{"formula": "Al7As3PSb3", "sg": "P1, No. 1", "xc": "PBE", "formation energy from the elements [eV/atom]": -0.35}
{"formula": "NiFe2", "sg": "P-3m1", "xc": "MACE-MPA-0 (machine-learned potential)", "formation energy from the elements [eV/atom]": 0.06}
{"formula": "In2SeS", "sg": "P-6m2", "xc": "PBE+D3(BJ)", "formation energy from the elements [eV/atom]": -0.53}
{"formula": "TiGe2S2O4", "sg": "P1, No. 1", "xc": "PBEsol", "formation energy from the elements [eV/atom]": -1.55}
{"formula": "NaLaRu2O6", "sg": "P4/mmm", "xc": "PBEsol", "formation energy from the elements [eV/atom]": -1.79}
{"formula": "Sc2InAlO6", "sg": "R3, No. 146", "xc": "PBE", "formation energy from the elements [eV/atom]": -2.83}
{"formula": "Mg7Mn", "sg": "Fm-3m", "xc": "PBEsol", "remark": "not the ground state; doubtful: it includes the strain energy of another functional's geometry", "formation energy from the elements [eV/atom]": 0.17}
{"formula": "LiBe2Ge2", "sg": "P4/nmm", "xc": "PBE", "formation energy from the elements [eV/atom]": 0.01}
{"formula": "Sc2O3 (scandium oxide)", "sg": "R-3c, No. 167", "xc": "RPBE", "remark": "doubtful: it includes the strain energy of another functional's geometry", "formation energy from the elements [eV/atom]": -3.33, "experimental value": "Sc2O3 (Ia-3): formation enthalpy -1905 kJ/mol"}
{"formula": "WSe3 (tungsten triselenide)", "sg": "P6/mmm, No. 191", "xc": "PET-OMAD-S (machine-learned potential)", "remark": "doubtful: it includes the strain energy of another functional's geometry", "formation energy from the elements [eV/atom]": 0.17}
{"formula": "NbCrCN", "sg": "P3m1", "xc": "PBEsol", "formation energy from the elements [eV/atom]": -0.48}
{"formula": "TiZr3Se4Te4", "sg": "P3m1, No. 156", "xc": "rVV10", "remark": "doubtful: it includes the strain energy of another functional's geometry", "formation energy from the elements [eV/atom]": -0.98}
{"formula": "AgMnP", "sg": "P-62m, No. 189", "xc": "MACE-MPA-0 (machine-learned potential)", "formation energy from the elements [eV/atom]": 0.11}
{"formula": "Zr4PdPt3Si4", "sg": "Pm, No. 6", "xc": "WC", "remark": "doubtful: it includes the strain energy of another functional's geometry", "formation energy from the elements [eV/atom]": -1.17}
{"formula": "BAs (boron arsenide)", "sg": "P6_3/mmc, No. 194", "xc": "rev-vdW-DF2", "formation energy from the elements [eV/atom]": 0.42}
{"formula": "CoNiSn2", "sg": "Pmma, No. 51", "xc": "r2SCAN", "formation energy from the elements [eV/atom]": -0.06}